compound; space group; system; method; remark; result
non-crystalline In-Ga oxide of metal composition In:Ga = 1:2; -; "O atom (neighbours Ga at 1.85 Å (which has 4 O), In at 2.17 Å (6 O), Ga at 2.21 Å (5 O), In at 2.28 Å (6 O); 3.78 Å from the defect) at an O vacancy holding one H (charge +1; as H on metal; the missing O was bonded to 3 Ga; nearest metals Ga at 1.9 Å, Ga at 2.3 Å, Ga at 2.7 Å, Ga at 2.9 Å and Ga at 2.9 Å)"; LAK ΔSCF on r2SCAN geometries; "not checked against measurements; a learned potential made the glass; without the cell's charged background, about 0.2 eV higher per unit of positive charge"; core-electron binding energy shift ΔCEBE of O 1s from the O mean in the defect-free film -0.14 eV
amorphous InGaZnO4 capped with amorphous SiO2; -; "O atom (bonded to 1 H at 0.97 Å, 1 Ga at 1.89 Å and 1 In at 2.22 Å; bonded to the added H; 6.3 Å into the amorphous InGaZnO4 from the interface) at C on O's site with added H (charge +7; 4.5 Å into the amorphous InGaZnO4 from the interface) in a stack"; PBEsol ΔSCF on HSE06 geometries; "atoms' shifts narrowly missed their lab check; one small model of the interface; includes a wider rearrangement of the stack; an unsure alignment; atoms move off their sites"; "EB − ⟨EB⟩ for O 1s (average taken inside the amorphous InGaZnO4 without the defect) 1.73 eV; O 1s ΔBE (initial-state part, ref. mean BE inside a-InGaZnO4 without the defect) 0.97 eV; screening contribution to the O 1s binding-energy shift with respect to the average inside the a-InGaZnO4 without the defect 0.76 eV"
orthorhombic Hf0.5Zr0.5O2(100) on amorphous SiO2; -; "O atom (bonded to 1 Si at 1.58 Å and 1 Hf at 2.06 Å with an angle of 99°; 6.6 Å from the defect's centre; 0.6 Å into the amorphous SiO2 from the interface) at an O vacancy with added H (charge +1; 0.4 Å into the orthorhombic Hf0.5Zr0.5O2 from the interface) in a stack"; r2SCAN ΔSCF on HSE06 geometries; "atoms' shifts narrowly missed their lab check; one small model of the interface; the alloy is an ordered stand-in; includes a wider rearrangement of the stack; includes this model's interface dipole"; O 1s BE shift with respect to the mean line of pristine o-Hf0.5Zr0.5O2 -0.02 eV
SiO2 on relaxed Si0.25Ge0.75(001); -; "O atom (bonded to 2 Si at 1.60 to 1.66 Å with an angle of 134°; 3.4 Å from the defect's centre; 1.5 Å into the amorphous SiO2 from the interface) at a Ge dangling bond (backed by two Ge and one Si) (charge -1; 0.3 Å into the Si0.25Ge0.75 from the interface) in a stack"; PBEsol ΔSCF on HSE06 geometries; "atoms' shifts narrowly missed their lab check; one small model of the interface; the alloy is an ordered stand-in"; "change in the same atom's O 1s binding energy on introducing the defect -0.65 eV; contribution of initial-state effects to the oxygen 1s XPS shift compared with the same atom without the defect -0.58 eV; O 1s ΔBE, final-state part (with defect minus without, same atom) -0.07 eV"
hydroxylated (-111) face of monoclinic-phase HfO2 bearing 2.3 terminal and 2.3 bridging OH groups per square nanometer; -; "O atom (in C8H10O2Ru; bonded to C) of the adsorbed product of the step Ru(dmbd)(CO)3 → Ru(dmbd)(CO)2* + CO (dmbd = 2,3-dimethylbutadiene), θ = 0.76 nm⁻²"; PBEsol ΔSCF on r2SCAN+rVV10 geometries; "not checked against measurements; the product may have lower forms"; core-level O 1s binding-energy shift (relative to O bonded to C in gaseous Ru(dmbd)(CO)3) -1.07 eV
amorphous In-Ga-Zn-O (In:Ga:Zn = 1:1:2); -; "O atom (neighbours Ga at 1.94 Å (which has 4 O), In at 2.10 Å (5 O), In at 2.16 Å (6 O); 1.68 Å from the defect) at an O vacancy (charge +2; the missing O was bonded to 4 In; nearest metals In at 2.3 Å, In at 2.4 Å, In at 2.4 Å, Zn at 2.8 Å and In at 3.3 Å)"; HSE06 ΔSCF on r2SCAN geometries; "not checked against measurements; a learned potential made the glass; includes a lasting rearrangement of the glass; without the cell's charged background, about 0.2 eV higher per unit of positive charge"; core-electron binding energy shift ΔCEBE of O 1s from the O mean in the defect-free film -0.01 eV
a-InGaZnO4 at a low density of 4.75 g/cm³; -; O atom (of those within 4 Å) whose 1s level changes most at an O vacancy holding two H (charge 0); r2SCAN ΔSCF; "not checked against measurements; a learned potential made the glass; some sites include a lasting rearrangement of the glass"; "O 1s XPS binding-energy shift from the element's mean in the defect-free film (10-site average) -0.12 eV; lowest O 1s core-level shift among 10 sites, relative to the mean O 1s binding energy of the defect-free film -0.86 eV; O 1s core-level binding energy shift relative to the O average in the defect-free film (maximum over 10 sites) 0.62 eV; 1σ spread of the O 1s core-level binding-energy shift over 10 sites 0.41 eV"
non-crystalline Ga-Zn oxide of metal composition Ga:Zn = 1:1; -; hydroxyl's O at interstitial H (charge +1); HSE06 ΔSCF on r2SCAN geometries; "a learned potential made the glass; without the cell's charged background, about 0.2 eV higher per unit of positive charge; some sites include a lasting rearrangement of the glass"; O 1s core-level shift (CLS) averaged over the 5 sites with 3 Zn as bonded neighbours and referenced to the mean O binding energy in the defect-free film 1.64 eV
corundum (Al2O3); -; Y_{Al}-Ga_{Al}, charge 0, atom: O with 2 Al at 1.83 to 1.85 Å, 1 Ga at 2.04 Å and 1 Y at 2.28 Å, 2.0 Å from the defect; r2SCAN ΔSCF; such values missed their lab check; "O 1s core-level binding energy shift from the defect-free crystal -0.51 eV; initial-state contribution to the O 1s core-level shift relative to the perfect crystal -0.23 eV; final-state term of the O 1s CLS (referenced to the defect-free bulk) -0.28 eV"
non-crystalline In-Ga oxide of metal composition In:Ga = 1:5; -; O atom (neighbours Ga at 1.88 Å (which has 4 O), Ga at 1.88 Å (4 O), Ga at 1.94 Å (4 O)), pristine, quenched model 5; HSE06 ΔSCF on r2SCAN geometries; "not checked against measurements; a learned potential made the glass"; core-electron binding energy shift ΔCEBE of O 1s from the O mean in the defect-free film 0.53 eV
amorphous In-Ga-Zn-O (In:Ga:Zn = 1:3:6); -; O atom (neighbours Zn at 1.97 Å (which has 4 O), Ga at 2.02 Å (5 O), Zn at 2.10 Å (5 O), In at 2.16 Å (6 O)), pristine, quenched model 5; HSE06 ΔSCF on r2SCAN geometries; "not checked against measurements; a learned potential made the glass"; core-electron binding energy shift ΔCEBE of O 1s from the O mean in the defect-free film -0.50 eV
hydroxylated hexagonal La2O3(0001), with 10.0 OH per nm²; -; "surface O atom (bonded to 3 La, and to Al of the adsorbate; 0.7 Å below the adsorbate-free surface's top heavy atom) beside the adsorbed product of the step O-AlMe(OiPr)* + H2O → O-Al(OH)(OiPr)* + CH4 (earlier: AlMe2(OiPr) monomer binds at O-H and loses Me as CH4), coverage 0.83 per nm²"; PBEsol ΔSCF on r2SCAN+rVV10 geometries; "its lab check passed, but had no case like this; one of several forms of this termination; the surface is metastable, as it has a lower form; the substrate's O line converged slowly; the product may have lower forms; a little less sure, as it converged slowly"; oxygen 1s core-electron binding energy shift (ΔCEBE) from the same level in the substrate 0.78 eV
non-crystalline In-Zn oxide of metal composition In:Zn = 1:5; -; "O atom (neighbours Zn at 1.91 Å (which has 4 O), Zn at 1.96 Å (3 O), Zn at 2.03 Å (4 O), In at 2.16 Å (5 O); 2.51 Å from the defect) at an O vacancy (charge 0; the missing O was bonded to 1 In and 3 Zn; nearest metals Zn at 1.7 Å, Zn at 1.7 Å, Zn at 1.7 Å, In at 2.5 Å and In at 3.4 Å)"; HSE06 ΔSCF on r2SCAN geometries; "not checked against measurements; a learned potential made the glass"; core-electron binding energy shift ΔCEBE of O 1s from the O mean in the defect-free film -0.07 eV
amorphous HfO2 on amorphous InGaZn4O7; -; "O atom (bonded to 1 Ga at 1.86 Å, 2 Zn at 1.99 to 2.11 Å and 1 Hf at 2.31 Å; 2.9 Å from the defect's centre; 0.8 Å into the amorphous InGaZn4O7 from the interface) at an O vacancy with 2 N in place of 2 O beside it (charge +2; 0.8 Å into the amorphous InGaZn4O7 from the interface) in a stack"; HSE06 ΔSCF; "atoms' shifts narrowly missed their lab check; one small model of the interface; includes a wider rearrangement of the stack; atoms move off their sites"; EB − ⟨EB⟩ for O 1s (average taken inside the amorphous InGaZn4O7 without the defect) 0.15 eV
HfO4Zr; Pc, #7; Y_{Hf}-Al_{Zr}, polar orthorhombic phase, Hf and Zr in alternate (001) planes, charge -2, atom: O with 1 Al at 1.86 Å, 1 Zr at 2.09 Å and 1 Y at 2.30 Å, 1.9 Å from the defect; r2SCAN ΔSCF; such values missed their lab check; "O 1s binding energy shift with respect to the corresponding site in the pristine bulk -0.71 eV; O 1s binding energy minus its site-averaged value in the defect-free lattice -0.93 eV; O 1s initial-state CLS vs. the equivalent site in defect-free bulk -0.84 eV; screening contribution to the O 1s binding-energy shift with respect to the corresponding site in the pristine crystal 0.13 eV"
clean (100)-oriented TiN surface; -; "O atom (in C6H5CoO; bonded to C, and to Ti of the surface) of the adsorbed product of the step CoCp(CO)2 → Co(C5H5)(CO)* + CO*, θ = 0.86 nm⁻²"; RPBE ΔSCF on r2SCAN+rVV10 geometries; "not checked against measurements; the product may have lower forms"; ΔEB(O 1s) + Φ(adsorbate-free surface), relative to gaseous (C5H5)Co(CO)2, O bonded to C -4.11 eV
Si(110) surface with each outermost Si atom capped by one H atom; -; "O atom (bonded to Ru; one of 2 alike) of intact adsorbed RuO4, θ = 0.80 nm⁻²"; HSE06 ΔSCF on r2SCAN+rVV10 geometries; "not checked against measurements; at best metastable, as a reacted form is lower; a bond of the surface opens; less sure, as electrons probably drifted into a level that the hole pulls down"; O 1s binding energy shift relative to O bonded to Ru in gas-phase RuO4 -4.07 eV
a-Ga2O3; -; "hydroxyl's O at interstitial H (charge -1; with two electrons trapped on metals)"; r2SCAN ΔSCF; "a learned potential made the glass; without the cell's charged background, about 0.2 eV higher per unit of positive charge; some sites may ionize in a larger cell; most sites include a lasting rearrangement of the glass"; "O 1s XPS binding-energy shift from the element's mean in the defect-free film (34-site average) 0.72 eV; lowest O 1s core-level shift among 34 sites, relative to the mean O 1s binding energy of the defect-free film -0.17 eV; O 1s core-level binding energy shift relative to the O average in the defect-free film (maximum over 34 sites) 1.93 eV; O 1s core-level shift (CLS) averaged over the 29 sites with 2 Ga as bonded neighbours and referenced to the mean O binding energy in the defect-free film 0.78 eV; O 1s core-level shift (CLS) averaged over the 3 sites with 3 Ga as bonded neighbours and referenced to the mean O binding energy in the defect-free film 0.54 eV"
antiferrodistortive O3SrTi; -; Ag_{Ti}, charge -3, atom: O with 1 Ti at 1.78 Å, 1 Ag at 2.22 Å and 4 Sr at 2.49 to 3.09 Å, 2.2 Å from the defect; HSE06 ΔSCF on r2SCAN geometries; such values missed their lab check; "O 1s binding energy shift with respect to the corresponding site in the pristine bulk -0.37 eV; O 1s binding energy minus its site-averaged value in the defect-free lattice -0.37 eV"
amorphous In-Ga-Zn-O (In:Ga:Zn = 3:2:1); -; random atom, no defects; LAK ΔSCF on r2SCAN geometries; "not checked against measurements; a learned potential made the glass"; "O 1s XPS binding-energy shift from the element's mean in the defect-free film (64-site average) -0.05 eV; lowest O 1s core-level shift among 64 sites, relative to the mean O 1s binding energy of the defect-free film -0.92 eV; O 1s core-level binding energy shift relative to the O average in the defect-free film (maximum over 64 sites) 0.67 eV; 1σ spread of the O 1s core-level binding-energy shift over 64 sites 0.36 eV; site-averaged oxygen 1s core-electron binding energy shift (ΔCEBE) for the 16 sites bonded to 2 indium and 1 gallium atoms, relative to the oxygen mean in the defect-free film -0.06 eV; site-averaged oxygen 1s core-electron binding energy shift (ΔCEBE) for the 6 sites bonded to 2 indium and 2 gallium atoms, relative to the oxygen mean in the defect-free film 0.32 eV"
orthorhombic-phase (100) Hf0.5Zr0.5O2 on top of a-Al2O3; -; "O atom (bonded to 1 Al at 1.76 Å, 1 Hf at 2.09 Å and 1 Zr at 2.12 Å; 5.1 Å from the defect's centre; 0.1 Å into the orthorhombic Hf0.5Zr0.5O2 from the interface) at interstitial O (charge 0; 4.1 Å into the amorphous Al2O3 from the interface) in a stack"; r2SCAN ΔSCF on HSE06 geometries; "atoms' shifts narrowly missed their lab check; one small model of the interface; the alloy is an ordered stand-in; a lower structure may be missing"; change in the same atom's O 1s binding energy on introducing the defect 0.02 eV
bare Cu(100) slab; -; O atom (bonded to N) of intact adsorbed NO, θ = 0.99 nm⁻²; r2SCAN ΔSCF on r2SCAN+rVV10 geometries; not checked against measurements; "XPS chemical shift of O 1s vs. O bonded to 2 H in H2O(g) (adsorbate-free surface work function added) -5.30 eV; oxygen 1s chemical shift (initial-state part, relative to oxygen bonded to 2 H in H2O vapour, after adding the work function of the surface without adsorbates) 1.42 eV; final-state (FS) term of the O 1s CLS (ref. O bound to 2 H in H2O gas, adsorbate-free surface WF added) -6.72 eV"
hydroxylated monoclinic ZrO2(-111), with 4.5 bridging OH per nm²; -; "O atom (bonded to C and Si; one of 3 alike) of intact adsorbed (3-aminopropyl)triethoxysilane, coverage 0.75 per nm²"; HSE06 ΔSCF on r2SCAN+rVV10 geometries; "not checked against measurements; a bond of the surface opens"; core-level O 1s binding-energy shift (relative to O bonded to C and Si in gaseous APTES) 0.33 eV
amorphous In-Ga-Zn-O (In:Ga:Zn = 2:1:1); -; "O atom (neighbours Ga at 1.96 Å (which has 5 O), Zn at 1.98 Å (4 O), Zn at 2.13 Å (5 O), In at 2.14 Å (6 O); 2.62 Å from the defect) at interstitial H (charge -1; as H on metal; nearest metals Ga at 1.6 Å, In at 2.6 Å, Ga at 2.7 Å, Zn at 2.7 Å and Ga at 2.8 Å)"; r2SCAN ΔSCF; "not checked against measurements; a learned potential made the glass; usually not the lowest form at this charge; without the cell's charged background, about 0.2 eV higher per unit of positive charge"; core-electron binding energy shift ΔCEBE of O 1s from the O mean in the defect-free film -0.46 eV
non-crystalline Ga-Zn oxide of metal composition Ga:Zn = 5:1; -; "O atom (of a hydroxyl; neighbours Ga at 1.90 Å (which has 4 O), Ga at 1.90 Å (4 O); H at 0.969 Å; 0.97 Å from the defect) at interstitial H (charge +1; as a hydroxyl; nearest metals Ga at 2.5 Å, Ga at 2.5 Å, Ga at 2.8 Å, Zn at 3.1 Å and Zn at 3.3 Å)"; r2SCAN ΔSCF; "a learned potential made the glass; without the cell's charged background, about 0.2 eV higher per unit of positive charge"; core-electron binding energy shift ΔCEBE of O 1s from the O mean in the defect-free film 2.09 eV
amorphous In-Ga oxide (In:Ga = 3:1); -; "O atom (neighbours In at 2.07 Å (which has 6 O), In at 2.10 Å (4 O), In at 2.11 Å (5 O); 2.62 Å from the defect) at an O vacancy holding one H (charge -1; as H on metal; the missing O was bonded to 4 In; nearest metals In at 1.7 Å, In at 2.3 Å, In at 2.4 Å, In at 2.7 Å and In at 3.2 Å)"; LAK ΔSCF on r2SCAN geometries; "not checked against measurements; a learned potential made the glass; it may ionize in a larger cell; metals trap two of the electrons, and in HSE06 such forms are almost never as stable as charge +1; without the cell's charged background, about 0.2 eV higher per unit of positive charge"; core-electron binding energy shift ΔCEBE of O 1s from the O mean in the defect-free film -0.75 eV
ZrO2/SiO2 on Si(001); -; "O atom (bonded to 3 Zr at 1.94 to 2.27 Å; 2.5 Å from the defect's centre; 3.4 Å into the amorphous ZrO2 from the SiO2/ZrO2 interface nearest the channel's lower face) at interstitial O (charge -2; 3.2 Å into the amorphous ZrO2 from the SiO2/ZrO2 interface nearest the channel's lower face) in a stack"; HSE06 ΔSCF; "atoms' shifts narrowly missed their lab check; one small model of the interface; includes a wider rearrangement of the stack; includes this model's interface dipole"; shift in the oxygen 1s binding energy from its average in the interior of the amorphous SiO2 on the channel's upper face in the structure without the defect -1.72 eV
amorphous In-Ga-Zn-O (In:Ga:Zn = 1:4:1); -; "O atom (neighbours Ga at 1.91 Å (which has 4 O), Ga at 1.92 Å (5 O), Ga at 2.02 Å (5 O), Zn at 2.04 Å (3 O); 2.34 Å from the defect) at an O vacancy holding two H (charge 0; as two H on metals; the missing O was bonded to 1 In, 1 Ga and 2 Zn; nearest metals Zn at 1.9 Å, Zn at 2.0 Å, In at 2.2 Å, Ga at 2.3 Å and Ga at 3.6 Å)"; HSE06 ΔSCF on r2SCAN geometries; "not checked against measurements; a learned potential made the glass; includes a lasting rearrangement of the glass"; core-electron binding energy shift ΔCEBE of O 1s from the O mean in the defect-free film 0.92 eV
amorphous Ga-Zn oxide (Ga:Zn = 2:1); -; "O atom (neighbours Ga at 1.84 Å (which has 4 O), Ga at 1.89 Å (3 O), Zn at 2.05 Å (4 O); 2.44 Å from the defect) at an O vacancy (charge 0; the missing O was bonded to 2 Ga and 1 Zn; nearest metals Ga at 1.4 Å, Ga at 1.7 Å, Zn at 2.1 Å, Ga at 3.5 Å and Ga at 3.8 Å)"; LAK ΔSCF on r2SCAN geometries; "not checked against measurements; a learned potential made the glass"; core-electron binding energy shift ΔCEBE of O 1s from the O mean in the defect-free film -0.31 eV
α-cristobalite SiO2(101) slab with single (Q3) silanols at a coverage of 4.9 nm⁻²; -; "O atom (in C3H8O3V; bonded to V; accepting an H bond from O) of the adsorbed product of the step O-VO(OiPr)2* + H2O → O-VO(OH)(OiPr)* + iPrOH (earlier: VO(OiPr)3 binds at O-H and loses OiPr as iPrOH), θ = 0.61 nm⁻²"; HSE06 ΔSCF on r2SCAN+rVV10 geometries; "not checked against measurements; the product may have lower forms"; core-level O 1s binding-energy shift (relative to O bonded to V in gaseous VO(OiPr)3) 0.50 eV
a-HfO2/ML-WSe2; -; "O atom (bonded to 3 Hf at 2.07 to 2.19 Å; 4.1 Å from the defect's centre; 3.0 Å into the amorphous HfO2 from the interface) at an O vacancy (charge +2; 1.5 Å into the amorphous HfO2 from the interface) in a stack"; r2SCAN ΔSCF on HSE06+D3(BJ) geometries; "atoms' shifts narrowly missed their lab check; one small model of the interface; includes a wider rearrangement of the stack"; EB − ⟨EB⟩ for O 1s (average taken inside the amorphous HfO2 without the defect) 0.16 eV
non-crystalline In-Ga oxide of metal composition In:Ga = 2:1; -; "O atom (neighbours Ga at 1.79 Å (which has 4 O), In at 2.04 Å (5 O), In at 2.27 Å (4 O); 3.27 Å from the defect) at an O vacancy (charge 0; the missing O was bonded to 2 In and 1 Ga; nearest metals In at 1.7 Å, In at 1.9 Å, Ga at 2.0 Å, In at 3.6 Å and In at 3.8 Å)"; LAK ΔSCF on r2SCAN geometries; "not checked against measurements; a learned potential made the glass"; core-electron binding energy shift ΔCEBE of O 1s from the O mean in the defect-free film -0.55 eV